First-principles data

hybrid DFT (HSE06) predicts that the vacancy–magnesium complex (v_O–Mg_Ti) in rutile TiO2 (space group P42/mnm) (charge +1, spin 1/2, about C1 symmetry, nucleus: Mg with 5 O at 1.95 to 2.02 Å, part of the defect, 2.0 Å from the atom with the most spin) (remark: this charge is never the stable one) has a ²⁵Mg quadrupolar coupling constant C_Q of 11.1 MHz, an asymmetry parameter η of 0.16, a N↑ − N↓ in the atom's Voronoi cell of -0.005 electrons, a s-orbital spin population in the atom's PAW sphere of -0.001 electrons and a site-projected net spin of p character (PAW sphere) of -0.002 electrons.

r²SCAN+rVV10 gives the band of the Rh-N stretch of NH2 bonded to N and Rh (mixed with the skeletal bend at NH bonded to N and two Rh; one mode per cell) at the reacting site after the step N2H4 → NHNH2* + H* (N2H4 dissociates at a bond to H) on pristine Rh(111) slab (slab model with a cell area of 1.0 nm²) (remark: such values missed their lab check in r2SCAN+rVV10; the product may have lower forms) a harmonic frequency of 413 cm-1 and a harmonic vibrational frequency upon H-to-D isotopic substitution of 383 cm-1.

binary-encounter-Bethe (BEB) theory on G0W0 levels//ωB97X-D3(BJ) gives gaseous YCl2(SH) (name: dichloro(sulfanyl)yttrium) (remark: not checked against measurements) a total EI cross section (12 eV) of 0.567 Å², a total EI cross section (15 eV) of 3.22 Å², a total EI cross section (20 eV) of 7.19 Å², a total EI cross section (30 eV) of 11.9 Å², a total EI cross section (50 eV) of 15.2 Å² and a total EI cross section (70 eV) of 15.6 Å².

optB88-vdW//rev-vdW-DF2 predicts that the reaction NbH3Cp2* → NbH2Cp2* + H* on Si-terminated NbSi2(10-12) precovered with 4.9 I per nm² (2.05 nm² cell) (remark: the same calculation in rev-vdW-DF2 missed its lab check on clean surfaces' barriers; the surface itself rearranges) has an E_a from the adsorbed reactant of 0.70 eV.

ωB97M-V/C-PCM//B3LYP-D4 predicts that the aqueous cleavage of the Si-P bond of SiF3-PH2 (a cluster model of phosphorus-doped silicon) by HF (associative attack at 1 molar etchant, with 3 more water molecules included explicitly) (remark: this method missed its lab check) has a Gibbs free energy barrier at 25 °C (largest rise from the reactants or any preceding minimum) of 42.6 kJ mol⁻¹ and a common logarithm of the transition-state theory (TST) rate per bond per second in 1 molar etchant at 25 °C of 5.3.

r²SCAN with HSE06 band edges gives a boron-for-arsenic substitution in InAl3As4 (space group P-43m) (ordered phase of the alloy) (remark: not converged with the cell's size; may be too deep; only probably shallow) a (0/1-) CTL above the VBM of 0.23 eV and a (0/1-) CTL below the CBM of 1.92 eV.

TASK on r²SCAN geometries gives ZnO:Mo (P6₃mc) with [Mo] = 5.9×10²⁰ cm⁻³ (1.39% of Zn sites) (periodic dopant array, charge state q = 0, cell fixed to the undoped r2SCAN lattice, local symmetry 3m, no SOC) (remark: not checked against measurements) a Fermi-surface band velocity as a fraction of the undoped band's, corrected for folding by the dopant superlattice of 0.96, a spectral weight of the band crossing E_F after unfolding of 93 %, a Mo character of the band at the Fermi surface of 2.6 % and a pre-doping band weight on the replaced atom at E_F of 0.6 %.

PBEsol ΔSCF on r²SCAN+rVV10 geometries gives an F atom (bonded to Ga of the surface; accepting an H bond from O) of reacted HF (split into F (on Ga) and H2O (with OH from the slab, with no bond to the surface)) on hydroxylated β-Ga2O3(010), with 5.8 terminal OH and 5.8 bridging OH per nm² (coverage 0.73 per nm²) (remark: not checked against measurements; other products may be lower) a ΔBE(F 1s) vs. F bonded to H in HF(g) of -4.96 eV.

r²SCAN on HSE06 geometries predicts that Mg on C's site next to O on C's site in C (space group Fd-3m) (charge 0, spin 1, about Cs symmetry) (remark: the ground state is unsure) has an integrated spin density summed over all C sites of 1.84 electrons, an integrated spin density summed over all Mg sites of 0.07 electrons and an integrated spin density summed over all O sites of 0.10 electrons.

r²SCAN+rVV10 predicts that La–Gd co-doped polar o-phase Hf0.5Zr0.5O2 (Pca2_1) with La on 3.12% and Gd on 3.12% of cation sites, compensated by vacancies on 1.56% of O sites (all stresses relaxed to zero, one SQS model Hf15Zr15LaGdO63, homogeneous (not domain-wall) switching with polar and spacer layers swapped) has a mean displacement of the anion sublattice relative to the cation sublattice of 0.529 angstrom and an average effective charge carried by an anion during switching of -1.95 e.

r²SCAN-D4//ωB97X-D3(BJ) predicts that the gas-phase dissociative electron attachment e⁻ + TePh2 → TePh⁻ + Ph (remark: not checked against measurements) has a 0 K thermochemical limit for the reaction of 0.41 eV.

PBEsol on r²SCAN geometries gives one impact of a neutral 25 eV Kr atom on monoclinic HfO2(-111) after fluorination to a coverage of 18.3 F/nm² (incident at 0° to the surface normal, trajectory 1.14 Å from F (height 1.0 Å above the top) and 1.30 Å from Hf (depth 0.5 Å below the top), 0 K slab) (remark: not checked against measurements; one trajectory, not a mean; too near zero to tell its sign) a net energy change of the relaxed slab plus any departed species at rest, relative to the pristine slab and the free projectile of 0.02 eV.